First-principles data

Compound; Case; Method; Remark; Transition level above valence band of monolayer WS2 (+2/+1) [eV]; Transition level below conduction band of monolayer WS2 (+2/+1) [eV]; Transition level above valence band of amorphous HfO2 (+2/+1) [eV]; Transition level below conduction band of amorphous HfO2 (+2/+1) [eV]
S-on-O substitution near the interface between an amorphous HfO2 overlayer and a WS2 monolayer; interface 1, depth 1.3 Å into a-HfO2, 3 hafnium neighbors; HSE06+D3(BJ); "one site in one model; a metastable level; includes a wider rearrangement of the stack; this method missed its lab check"; 1.09; 0.98; 2.36; 3.20